Calculated properties

According to r²SCAN, a monoclinic IrCo₅(0 1 0) slab (Cm, #8) (7.6 Å thin film) has a work function of 4.57 eV. Measurements on SiO2 (phase not stated) find an electron affinity of 0.9 eV. At the optB88-vdW level, an alpha-cristobalite silicon dioxide(0 0 1) slab (P4₁2₁2, #92) (5.3 Å thin film) shows an electron affinity of 4.23 eV. According to WC, a monoclinic AgPbAsS₃(0 0 1) slab (P2₁/c, #14) (10.9 Å thin film) has a theoretical band gap of 1.54 eV. According to r2SCAN+D3(BJ)-ATM, tetragonal VRh₂Ga (I4/mmm, #139) has a net moment of 0.22 μB per atom. According to LDA, a substitutional Zn impurity at the Ge site in orthorhombic copper germanate (Pmma, #51) (1 of 8 replaced) (remark: not the ground state; doubtful: the moment doesn't fit the electron count, so bands are partly filled on this k-mesh) has a net spin moment of the cell of 3.728 μB and a largest spin moment on one atom of 0.594 μB. At the WC level, a trigonal Cs₂SrMnBr₆(101̄0) slab (P3̄m1, #164) (13.3 Å thin film) shows a net moment of 0.50 μB per atom. At the HSE06 level, a tetragonal Zr₂TiO₆(1 0 0) slab (P4₂/mnm, #136) (9.5 Å thin film) shows an ionization potential of 8.57 eV. At the HSE12 level, a neutral Y monovacancy in monoclinic YAu₆Al (C2/m, #12) (32-atom simulation cell) shows a density of states within about 0.4 eV of the Fermi level of 0.251 states/eV per atom. According to PBEsol, a neutral Sn self-interstitial in cubic K₂TaSnO₆ (Fm3̄m, #225) (30-atom simulation cell) has a largest shift of a host atom of 1.170 Å. According to HSE06, a neutral S monovacancy in tetragonal InAlS₂ (I4/mcm, #140) (pure-element reservoirs, 32-atom supercell) (remark: doubtful: it includes the strain energy of another functional's geometry) has a defect formation energy of 3.38 eV. According to r²SCAN, Sc3ZrN4 (Cmmm) has a lattice constant a of 6.391 Å, a lattice constant b of 9.030 Å and a lattice constant c of 3.196 Å. According to PET-OMat-S (machine-learned potential), Fe6Co2Pt (Immm) has an elastic Debye temperature of 403.6 K. According to PBEsol, a trigonal FeCo₃Ni₈(101̄0) slab (P3̄1m, #162) (7.4 Å thin film) has a theoretical band gap of 0.00 eV. At the PBEsol level, a tetragonal ZrCu₂Si₂(1 0 0) slab (I4/mmm, #139) (9.3 Å thin film) shows a theoretical band gap of 0.00 eV. Measurements on bulk InN (P63mc) find a band gap of 0.7 eV (approximate). According to HSE06, an indium(III) nitride(101̄0) slab (6.1 Å thin film) has a theoretical band gap of 1.34 eV. At the PBEsol level, a substitutional Co impurity at the Mn site (next to 12 Mn) in cubic Mn₇Fe (Fm3̄m, #225) (1 of 28 replaced) shows a lattice constant a of 6.910 Å, a mean distance from the doped site to its 12 nearest neighbours of 2.436 Å and a change in volume per atom of -0.365 %. At the HSE06+D3(BJ) level, a two-dimensional structure of trigonal PoSbBr (P3m1, #156) (layer count 2) (remark: doubtful) shows an electron affinity of 6.30 eV. At the PBEsol level, a monoclinic LuBiO₄(0 1 0) slab (C2/c, #15) (10.9 Å thin film) shows an ionization potential of 7.13 eV. At the r2SCAN+SOC level, hexagonal Ca₃PtGa₃Sn₂ (P6̄2m, #189) shows a density of states within about 0.2 eV of the Fermi level of 0.305 states/eV per atom. At the PBEsol level, a hexagonal NbPdSi(101̄0) slab (P6̄2m, #189) (9.2 Å thin film) shows a surface energy of 2.30 J/m². According to WC, rhombohedral InSbTe₂ (R3m, #160) has a theoretical gap between filled and empty levels of 0.082 eV. According to HISS, the (11-20) surface of Fe3Co2Ni (P3m1) (7.3 Å film) (remark: not the ground state) has a work function of 3.96 eV. At the HSE06 level, a substitutional Mg impurity at the Ca site in tetragonal CaNbPd₆ (P4/mmm, #123) (1 of 4 replaced) shows a density of states within about 0.4 eV of the Fermi level of 0.220 states/eV per atom. According to LDA, rhombohedral Pb₄SnS₂Se₃ (R3m, #160) has a theoretical gap between filled and empty levels of 0.065 eV. According to PET-MAD-S 1.6 (machine-learned potential), the (110) surface of Ba5Zn4Ga (P4/mmm) (11.3 Å film) has a surface energy of 0.44 J/m². According to HSE06, a cubic V₃Ru(1 1 0) slab (Fm3̄m, #225) (10.4 Å thin film) has a density of states within about 0.2 eV of the Fermi level of 0.657 states/eV per atom. According to r2SCAN+D3(BJ), a substitutional As impurity at the P site in monoclinic Cd₃PI₃ (Pm, #6) (1 of 4 replaced) (remark: doubtful: it includes the strain energy of another functional's geometry) has a substitution energy of 0.00 eV. According to r2SCAN+rVV10, a monoclinic CsMoO₃(1 1 0) slab (P2₁/m, #11) (8.0 Å thin film) (remark: doubtful: it includes the strain energy of another functional's geometry) has a surface energy of 0.38 J/m². At the r2SCAN+rVV10 level, a hexagonal Co₃Ni₃Cu(0001) slab (P6₃/m, #176) (10.0 Å thin film) shows a theoretical band gap of 0.00 eV. At the r2SCAN+D3(BJ) level, a two-dimensional structure of monoclinic W₂Mo₃S₆Se₄ (Cm, #8) (1L) shows a mean electron mass of 0.45 electron masses. At the r2SCAN+rVV10 level, hexagonal V₂Cl₃Br₃ (P6̄2m, #189) shows a density of states within about 0.4 eV of the Fermi level of 0.501 states/eV per atom, a spin polarisation near the Fermi level of 99.97 % and a largest spin moment on one atom of 1.928 μB. At the MACE-MPA-0 (machine-learned potential) level, a neutral Sb-on-In antisite (next to 1 As and 3 Sb) in triclinic In₂Al₄AsSb₅ (P1, #1) (pure-element reservoirs, 24-atom supercell) shows a defect formation energy of 0.88 eV.